Within PET-MAD-S 1.6 (machine-learned potential), tetragonal In3GaP4 (#97) is found to have an average volume per atom of 19.8 Å3/atom.